alpha-cristobalite GeO2(100) (No. 92), 7.4 Å film by DFT-PBE -> surface formation energy 0.42 J/m^2